Calculated properties

| formula | symmetry | system | method | remark | ΔE_sub [eV] |
|---|---|---|---|---|---|
| Zn3Cd5Se6Te2 | #160 | substitutional Mg on the Zn site (site 1 of 3), 1 of 9 replaced | r2SCAN | - | -1.38 |
| IrLaSiN | #129 | substitutional Pb on the Ir site, 1 of 8 replaced | r²SCAN+rVV10 | - | 4.97 |
| Hg2CdMgSe4 | #121 | substitutional Ga on the Cd site, 1 of 4 replaced | PET-MAD-S 1.6 (machine-learned potential) | - | 0.17 |
| AlGaIn2Sb4 | #115 | substitutional Cd on the In site (site 2 of 3), 1 of 8 replaced | PBEsol | - | 0.46 |
| InLa5Te4 | #87 | substitutional S on the Te site, 1 of 16 replaced | r2SCAN | - | -0.74 |
| Hf2Si | #140 | substitutional Zr on the Hf site, 1 of 16 replaced | PET-MAD-S 1.6 (machine-learned potential) | - | -0.08 |
| eta-Fe5Si3 | - | substitutional In on the Fe site (15-fold site), 1 of 20 replaced | PET-OMat-S (machine-learned potential) | - | 1.89 |
| Cs2Ge3Te5 | #12 | substitutional Ba on the Cs site, 1 of 6 replaced | MS1 | doubtful: it includes the strain energy of another functional's geometry | -1.27 |